According to hybrid DFT (HSE06), the As$_{\mathrm{Te}}$ defect (site 1 of 5) in ordered Mg$_{0.4}$Cd$_{0.4}$Zn$_{0.2}$Te (Cm) (1/15 substitution) (remark: doubtful: it includes the strain energy of another functional's geometry) has a substitutional energy of 2.26 eV.

At the hybrid DFT (HSE06) level, S substituting for Ge in pyrite-type GeN2 (Pa-3) (1 in 8) (remark: doubtful: it includes the strain energy of another functional's geometry) shows a substitutional energy of 5.30 eV.

At the DFT-LDA level, the Ag$_{\mathrm{Mn}}$ defect in MnNi$_{3}$S$_{4}$ (P$\bar{4}$3m) (1/4 substitution) (remark: doubtful: it includes the strain energy of another functional's geometry) shows a substitutional energy of 5.18 eV.

At the DFT (r2SCAN) level, the S$_{\mathrm{Ga}}$ defect in digallium pentatelluride (I4/m) (1/8 substitution) shows a substitutional energy of 2.62 eV.

At the DFT (PBEsol) level, the Bi$_{\mathrm{Rh}}$ defect in VRh$_{3}$ (Pm$\bar{3}$m) (1/24 substitution) shows a substitutional energy of 1.57 eV.

According to PET-OMAD-S+D3(BJ) (machine-learned potential), the In$_{\mathrm{Sn}}$ defect in ZrSnS$_{2}$Se$_{2}$ (C2/m) (1/6 substitution) has a substitutional energy of 0.34 eV.

At the DFT (r2SCAN) level, O substituting for N in Sr3NBi (P63/mmc) (1 in 6) (remark: doubtful) shows a substitutional energy of -3.26 eV.

According to TM, the Ca$_{\mathrm{Zr}}$ defect in Ruddlesden-Popper Ba$_{2}$ZrO$_{4}$ (I4/mmm) (1/5 substitution) (remark: doubtful: it includes the strain energy of another functional's geometry) has a substitutional energy of 6.79 eV.

At the r2SCAN+SOC level, the Zr$_{\mathrm{Hf}}$ defect (14-fold site) in Hf$_{2}$NiCu$_{3}$Al$_{2}$ (P3m1) (1/8 substitution) (remark: doubtful: it includes the strain energy of another functional's geometry) shows a substitutional energy of -0.08 eV.

According to DFT (PBEsol), Mg substituting for Sr in tetragonal SrHfO3 (I4/mcm) (1 in 6) (remark: doubtful: the cell's symmetry or starting geometry may have kept it from a lower structure) has a substitutional energy of 2.80 eV.

At the DFT (PBEsol) level, the Se$_{\mathrm{C}}$ defect in Nb$_{3}$Al$_{2}$C (P4$_{1}$32) (1/4 substitution) shows a substitutional energy of 1.38 eV.

At the hybrid DFT (HSE06) level, S substituting for B in AlB2-type VB2 (P6/mmm) (1 in 16) shows a substitutional energy of 6.38 eV.

According to vdW-DF2, the Nb$_{\mathrm{Sc}}$ defect (next to 7 Ga) in Sc$_{4}$PdGa$_{3}$ (Pmm2) (1/16 substitution) (remark: doubtful: it includes the strain energy of another functional's geometry) has a substitutional energy of 1.07 eV.

At the DFT (r2SCAN) level, Au substituting for Ag in SrAgZn2In (C2) (1 in 5) shows a substitutional energy of -0.91 eV.

According to MS0, the Co$_{\mathrm{Pd}}$ defect (4-fold site) in palladium silicide (P31m) (1/18 substitution) (remark: doubtful: it includes the strain energy of another functional's geometry) has a substitutional energy of 0.99 eV.

At the vdW-DF level, the F$_{\mathrm{O}}$ defect in cubic CuRh$_{2}$O$_{4}$ (1/16 substitution) (remark: doubtful: it includes the strain energy of another functional's geometry) shows a substitutional energy of -0.62 eV.

At the DFT (PBEsol) level, Ca substituting for W (12-fold site) in W (Pm-3n) (1 in 32) shows a substitutional energy of 4.61 eV.

According to PBEsol+D3, the In$_{\mathrm{Ga}}$ defect in ordered Ga$_{0.25}$Al$_{0.75}$P$_{0.5}$Sb$_{0.5}$ (Amm2) (1/4 substitution) (remark: doubtful: it includes the strain energy of another functional's geometry) has a substitutional energy of 0.22 eV.

At the DFT-LDA level, the Pb$_{\mathrm{Sn}}$ defect (site 3 of 8) in ordered Sn$_{0.5}$Ge$_{0.4375}$Si$_{0.0625}$ (P1) (1/16 substitution) shows a substitutional energy of 0.39 eV.

At the DFT (r2SCAN) level, P substituting for Te in La6IrTe2 (P31m) (1 in 6) shows a substitutional energy of 0.55 eV.

According to DFT-LDA, Sb substituting for Mg (12-fold site) in MgB7 (C2/m) (1 in 8) (remark: doubtful: it includes the strain energy of another functional's geometry) has a substitutional energy of 6.64 eV.

At the MACE-MPA-0 (machine-learned potential) level, the Zr$_{\mathrm{Ti}}$ defect (site 3 of 3) in ordered Hf$_{0.5}$Ti$_{1.5}$AlC (P3m1) (1/12 substitution) shows a substitutional energy of 0.22 eV.

At the hybrid DFT (HSE06) level, Cl substituting for Se in Cd2SnS2Se (P3m1) (1 in 4) (remark: doubtful: it includes the strain energy of another functional's geometry) shows a substitutional energy of 0.22 eV.

According to DFT (r2SCAN), the Rh$_{\mathrm{Pt}}$ defect in CuPtF$_{6}$ (R$\bar{3}$) (1/4 substitution) has a substitutional energy of -1.50 eV.

At the rev-vdW-DF2 level, the As$_{\mathrm{Ge}}$ defect in La$_{4}$GeTe$_{3}$ (Cmmm) (1/4 substitution) shows a substitutional energy of -1.23 eV.

According to hybrid DFT (HSE06), the Ag$_{\mathrm{Bi}}$ defect in tetragonal scheelite bismuth vanadate (1/4 substitution) (remark: doubtful: it includes the strain energy of another functional's geometry) has a substitutional energy of 5.29 eV.

At the hybrid DFT (HSE06) level, Mg substituting for Li in LiCdPSe4 (I-4) (1 in 5) (remark: doubtful: it includes the strain energy of another functional's geometry) shows a substitutional energy of 1.38 eV.

According to r2SCAN+rVV10, the Cr$_{\mathrm{V}}$ defect in VPd$_{2}$Cu (Fmmm) (1/8 substitution) (remark: doubtful: it includes the strain energy of another functional's geometry) has a substitutional energy of 0.41 eV.

At the DFT-LDA level, the S$_{\mathrm{Se}}$ defect (next to 3 In and 1 Mg) in MgMnIn$_{4}$Se$_{8}$ (R3m) (1/16 substitution) (remark: not the ground state; doubtful: it includes the strain energy of another functional's geometry) shows a substitutional energy of -0.39 eV.

According to BEEF-vdW, the Au$_{\mathrm{Mg}}$ defect in MgTi$_{4}$InC$_{2}$ (P$\bar{6}$m2) (1/4 substitution) has a substitutional energy of -0.96 eV.

According to hybrid DFT (HSE06), a vanadium dopant on a Ti site in Ag$_{3}$TiF$_{7}$ (R3m) (1/4 substitution) (remark: doubtful: it includes the strain energy of another functional's geometry) has a substitutional energy of 2.87 eV.

At the r2SCAN+SOC level, the Ag$_{\mathrm{Zn}}$ defect in Ca$_{3}$Mg$_{7}$Zn$_{2}$ (R$\bar{3}$m) (1/8 substitution) (remark: doubtful: it includes the strain energy of another functional's geometry) shows a substitutional energy of -0.16 eV.